* hydroxylated (0001) slab of wurtzite ZnO (bridging OH: 5.6 nm⁻²), surface Zn atom (bonded to 4 O; 1.2 Å below the adsorbate-free surface's top heavy atom; one of 2 alike) beside the adsorbed product of the step OH* + aniline → NHPh* + H2O, coverage 0.92 per nm²: r2SCAN ΔSCF on r2SCAN+rVV10 geometries (remark: the slab has an unscreened polarization field; the slab's own field lowers the top's lines by roughly 0.2 eV against the substrate's; the product may have lower forms) ΔEB(Zn 2p3/2) relative to the substrate line 0.30 eV, Zn 2p3/2 initial-state shift vs. the substrate line 0.17 eV
* clean surface of InGaZnO4 in the amorphous phase, surface Zn atom (bonded to 3 O, and to Cl of the adsorbate; 1.2 Å below the adsorbate-free surface's top heavy atom) beside intact adsorbed SiCl4, coverage 0.86 per nm²: r2SCAN ΔSCF on r2SCAN+rVV10 geometries (remark: its lab check passed, but had no case like this; one small patch, and a learned potential made the glass; at best metastable, as a reacted form is lower) ΔEB(Zn 2p3/2) relative to the substrate line 1.14 eV, Zn 2p3/2 initial-state shift vs. the substrate line 1.00 eV, core-hole screening contribution to the Zn 2p3/2 BE shift relative to the substrate signal 0.14 eV